Simulation summary

Calculations on the overall reaction Ni(PF3)4(g) + 1/2 (AlCl3)2(g) + 3/2 H2(g) -> NiAl(s) + 4 PF3(g) + 3 HCl(g) with r²SCAN+rVV10//rev-vdW-DF2 (remark: this method missed its lab check, putting depositions too far uphill) yield a reaction free energy with each gas at 1 bar (400 °C) of 0.61 eV. With LAK with a full core hole on r²SCAN geometries, we obtain for an O atom (neighbours Ga at 1.81 Å (which has 4 O), Zn at 1.89 Å (4 O), Zn at 1.90 Å (4 O)) in amorphous Ga-Zn-O with Ga:Zn = 1:1 (defect-free, quenched sample 3, 1 eV broadening, energy scale calibrated to ZnO's measured peak) (remark: such values missed their lab check; a learned potential made the glass) an onset of the O K-edge absorption (where the cross-section reaches 0.25 Mb) of 532.14 eV, a centroid of the O K-edge absorption (over 528 to 548 eV) of 538.48 eV, a peak energy of the O K-edge absorption (1st of 2 peaks) of 535.1 eV and a peak energy of the O K-edge absorption (2nd of 2 peaks) of 540.1 eV. With HSE06 on r²SCAN geometries, we obtain for an In atom (bonded to 6 O; 3.08 Å from the defect) at interstitial H (charge -1; as a hydroxyl; nearest metals In at 2.6 Å, In at 2.7 Å, In at 2.7 Å, In at 3.0 Å and In at 3.1 Å) in amorphous mixed oxide of indium, gallium and zinc in the atomic proportions 4:1:1 (remark: such values missed their lab check, which had only other elements; a learned potential made the glass; it may ionize in a larger cell; metals trap two of the electrons, and in HSE06 such forms are almost never as stable as charge +1) a quadrupole coupling C_Q of ¹¹⁵In of 88 MHz. Calculations on NH3* → NH2* + H* on Mo(110) already carrying 6.2 × 10¹⁴ I adatoms/cm² (1.12 nm² cell) with harmonic transition-state theory on rev-vdW-DF2 (remark: this method missed its lab check on clean surfaces' barriers) yield a log10 of the forward rate constant in s⁻¹ (200 °C) of 3.6, a log10 of the forward rate constant in s⁻¹ (300 °C) of 5.1, a log10 of the forward rate constant in s⁻¹ (400 °C) of 6.2 and a log10 of the backward rate constant in s⁻¹ (300 °C, per site at unit coverages) of 0.0.